DFT results

| compound | system | method | remark | quadrupole coupling C_Q of ¹⁷O [MHz] |
|---|---|---|---|---|
| amorphous gallium zinc oxide with an atomic Ga:Zn ratio of 2:1 | O atom (bonded to 3 Ga; 2.22 Å from the defect) at an O vacancy holding one H (charge -1; as H on metal; the missing O was bonded to 3 Ga; nearest metals Ga at 1.4 Å, Ga at 1.6 Å, Ga at 2.2 Å, Ga at 3.4 Å and Zn at 3.4 Å) | HSE06 on r2SCAN geometries | such values missed their lab check; a learned potential made the glass; metals trap two of the electrons, and in HSE06 such forms are almost never as stable as charge +1 | 6.39 |
| a-In–Ga–Zn–O with cation ratio In:Ga:Zn = 2:2:1 | O atom (bonded to 3 Ga at 1.82 to 1.91 Å), sample 2, generated by quenching, no defect introduced | LAK on r2SCAN geometries | such values missed their lab check; a learned potential made the glass | 5.47 |